First-principles data

When Au3GaSb (space group P21/m) is calculated with r2SCAN, the gold 5d occupation number per atom is 9.6, the band center ε_5d − EF of occupied Au states is -4.70 eV, the gallium 4s occupation number per atom is 1.5, the band center ε_4s − EF of occupied Ga states is -5.89 eV, the gallium 4p occupation number per atom is 2.0 and the band center ε_4p − EF of occupied Ga states is -3.85 eV.
We ran r2SCAN on C12H16CdN2O10 (space group P-1) and found that its r2SCAN gap without SOC is 3.20 eV.
When ScAg8 (space group I4/mmm) is calculated with r2SCAN, the scandium electric field gradient (Vzz) is -1.80 ×10²¹ V/m², the EFG asymmetry parameter η at the Sc site is 0.00, the magnitude of the Sc quadrupole coupling constant is 9.57 MHz and the highest NQR transition frequency for Sc is 2.05 MHz.
We ran r2SCAN on Ruddlesden-Popper Ba2ZrO4 (space group I4/mmm) and found that its 11 component of the elastic stiffness tensor in Voigt notation is 228 GPa, its 12 component of the elastic stiffness tensor in Voigt notation is 58.1 GPa, its 13 component of the elastic stiffness tensor in Voigt notation is 69.9 GPa, its 33 component of the elastic stiffness tensor in Voigt notation is 198 GPa, its 44 component of the elastic stiffness tensor in Voigt notation is 45.4 GPa and its 66 component of the elastic stiffness tensor in Voigt notation is 63.0 GPa.